According to B2GP-PLYP-D3(BJ)//ωB97X-D3(BJ), the reaction ZrCl3(NCO)(g) + e⁻ → ZrCl3⁻(g) + NCO(g) (remark: not checked against measurements; a ground state's spin is unsure; spin-contaminated) has a 0 K thermochemical limit for the reaction of 3.91 eV.

According to CCSD(T)//ωB97X-D3(BJ), the gas-phase dissociative ionization e⁻ + TiCl → Ti⁺ + Cl + 2 e⁻ (remark: not checked against measurements) has a 0 K thermochemical limit for the reaction of 11.31 eV.

According to r2SCAN-D4//ωB97X-D3(BJ), electron attachment to an isolated Sn(SiH3)3 molecule with dissociation into neutral Sn(SiH3)2 and the SiH3⁻ anion (remark: not checked against measurements) has a 0 K thermochemical limit for the reaction of 0.71 eV.

According to ωB97M-V//ωB97X-D3(BJ), Cl-atom loss on electron ionization of gaseous YHCl2 (products: YHCl⁺ + Cl + 2 e⁻) (remark: not checked against measurements) has a 0 K thermochemical limit for the reaction of 11.76 eV.

According to B2GP-PLYP-D3(BJ)//ωB97X-D3(BJ), the gas-phase dissociative ionization e⁻ + PCl2(SMe) → PCl(SMe) + Cl⁺ + 2 e⁻ (remark: not checked against measurements) has a 0 K thermochemical limit for the reaction of 16.12 eV.

At the ωB97M-V//ωB97X-D3(BJ) level, the gas-phase dissociative electron attachment e⁻ + SiF2(OEt) → SiF2 + OEt⁻ (remark: not checked against measurements) shows a 0 K thermochemical limit for the reaction of 1.06 eV.

According to r2SCAN-D4//ωB97X-D3(BJ), the gas-phase ion-pair formation e⁻ + Zn(OEt)2 → Zn(OEt)⁻ + OEt⁺ (rearranged) + e⁻ (remark: not checked against measurements) has a 0 K thermochemical limit for the reaction of 8.18 eV.

According to PBE0-D3(BJ)//ωB97X-D3(BJ), the gas-phase dissociative ionization e⁻ + Si(NH2)(OMe)3 → Si(NH2)(OMe)2 + OCH3⁺ (rearranged) + 2 e⁻ (remark: not checked against measurements) has a 0 K thermochemical limit for the reaction of 12.34 eV.

According to r2SCAN-D4//ωB97X-D3(BJ), the gas-phase dissociative ionization e⁻ + TaF5(thf) → TaF4(thf)⁺ + F + 2 e⁻ (thf: tetrahydrofuran) (remark: not checked against measurements) has a 0 K thermochemical limit for the reaction of 12.31 eV.

At the PBE0-D3(BJ)//ωB97X-D3(BJ) level, the gas-phase reaction e + IrF2Cl2 → IrFCl2 + F⁺ + 2e (remark: not checked against measurements) shows a 0 K thermochemical limit for the reaction of 20.80 eV.

At the ωB97M-V//ωB97X-D3(BJ) level, the gas-phase dissociative ionization e⁻ + SnF4(SMe2) → SnF4 + Me2S⁺ + 2 e⁻ (remark: not checked against measurements) shows a 0 K thermochemical limit for the reaction of 9.55 eV.

According to CCSD(T)//ωB97X-D3(BJ), the gas-phase dissociative ionization e⁻ + nBu → 1-C4H8 + H⁺ + 2 e⁻ (parent molecule: butyl radical) (remark: not checked against measurements) has a 0 K thermochemical limit for the reaction of 14.99 eV.